Calculated properties

compound  symmetry  system  functional  remark  result  experiment
CsCl-type CsI  Pm-3m  (110) surface, 6.4 Å film  PBEsol  -  electron affinity (EA) 1.50 eV  CsI (Pm-3m): electron affinity = 0.1 eV
ordered Cd0.5Zn0.5O  No. 156  -  r2SCAN  -  calculated E_LUMO − E_HOMO 0.038 eV  -
rhombohedral Bi2Te3  -  two-dimensional structure, 2-layer-thick film  PET-OMat-S+D3(BJ) (machine-learned potential)  -  cleavage energy Ecl 0.41 J m⁻²  -
ordered SnSe0.5Te0.5  No. 166  Bi-on-Sn substitution, on 1 of 14 sublattice sites  LDA  -  substitution energy 0.69 eV  -
Ga2NP  No. 115  C-on-N substitution, on 1 of 8 sublattice sites  LDA  -  unit-cell edge length a 3.455 Å; lattice parameter c 5.032 Å; mean distance between the dopant and its 4 nearest neighbours 1.991 Å; ΔV/V (per-atom volumes) 0.111 %  -
Zr2GeSiO8  P-4m2  Al substituting for Zr, 1 in 4  PBEsol  -  calculated largest energy gap near the Fermi level 4.613 eV; calculated E_LUMO − E_HOMO 0.000 eV  -
rutile IrO2  -  -  PBEsol  -  unit-cell edge length a 4.485 Å; lattice parameter c 3.165 Å  a = 4.49, c = 3.14 Å (rutile)
TaPbS2  No. 194  (11-20) slab, d_slab = 5.1 Å  r2SCAN+SOC  doubtful: it includes the strain energy of another functional's geometry  E_surf 1.03 J m⁻²  -
Sb2Se3  Pnma  sheet, 1 layer  HSE06@PBE  -  calculated lowest direct bandgap 1.386 eV  bulk Sb2Se3 (orthorhombic, Pnma): smallest direct gap = 1.17 eV (298 K)
ZrTa5C6  P-3m1  B substituting for C (site 3 of 3), 16.7% B  LDA  -  DOS near EF (about ±0.4 eV) 0.305 states/eV per atom  -
GeTe  -  film with its surfaces parallel to the (100) planes, thickness ≈ 12 Å, Cd substituted for the outermost Ge  r2SCAN+rVV10  -  electron work function 4.63 eV  -
TiTaRu2  No. 225  (110) slab, d_slab = 8.8 Å  PBEsol  doubtful  DOS near EF (about ±0.2 eV) 0.685 states/eV per atom  -